Calculated properties

SrLaNiRuO6 (Cm) / r²SCAN / formation energy per atom: -2.3 eV per atom
orthorhombic CoTi5 (Cmcm) / r²SCAN / formation energy per atom: 0.0 eV per atom
rhombohedral In2Zn3Te6 (R3) / r²SCAN+rVV10 / formation energy per atom: -0.5 eV per atom
Ag2CuTaTe4 (P-42m) / r²SCAN / formation energy per atom: -0.3 eV per atom